{"compound": "surface reaction AlH3Cl* → AlH3* + Cl* over η2-CuAl(001) (Al/Cu termination, b < c < a setting)", "method": "rev-vdW-DF2", "remark": "an earlier saddle may be higher", "Al-Cl distance in the transition state (breaking bond) [Å]": 3.18, "magnitude of the transition state's imaginary frequency (rigid slab) [cm-1]": 32, "net Bader charge on the adsorbate in the transition state [e]": -1.31, "zero-point correction to the forward barrier [eV]": -0.04}
{"compound": "elementary step AlCl3* → AlCl2* + Cl* on the Al-terminated (110) surface of Al3Ta at a preadsorbed Al coverage of 17.2 nm⁻²", "system": "supercell area of 1.4 nm²", "method": "rev-vdW-DF2", "remark": "the saddle has no imaginary mode on a rigid slab", "Al-Cl distance in the transition state (breaking bond) [Å]": 4.30, "net Bader charge on the adsorbate in the transition state [e]": -1.35, "zero-point correction to the forward barrier [eV]": -0.01}
{"compound": "AlCl3* → AlCl2* + Cl* over Al-terminated RuAl(100) in the presence of 11.2 CO per nm²", "system": "supercell area of 1.07 nm²", "method": "rev-vdW-DF2", "remark": "the saddle has no imaginary mode on a rigid slab; the layer rearranges into a higher form than its reference, and a lower one may exist", "Al-Cl distance in the transition state (breaking bond) [Å]": 3.44, "zero-point correction to the forward barrier [eV]": 0.02}
{"compound": "reaction AlCl3* → AlCl2* + Cl* on Al/Sc-terminated Al3Sc(111) precovered with 2.5 (MeCp) per nm²", "system": "supercell area of 2.03 nm²", "method": "rev-vdW-DF2", "remark": "the saddle has no imaginary mode on a rigid slab; the surface itself rearranges; the layer rearranges into a higher form than its reference, and a lower one may exist; may include a further rebuilding of the surface", "Al-Cl distance in the transition state (breaking bond) [Å]": 2.35, "net Bader charge on the adsorbate in the transition state [e]": -1.12, "zero-point correction to the forward barrier [eV]": -0.01}
{"compound": "dissociation of adsorbed Al(CH3)2Cl into adsorbed Al(CH3)2 and Cl on CO-precovered Al/Co-terminated CoAl(110) (6.6 CO/nm²)", "system": "supercell area of 0.91 nm²", "method": "rev-vdW-DF2", "Al-Cl distance in the transition state (breaking bond) [Å]": 3.42, "magnitude of the transition state's imaginary frequency (rigid slab) [cm-1]": 63, "net Bader charge on the adsorbate in the transition state [e]": 0.18, "zero-point correction to the forward barrier [eV]": -0.01}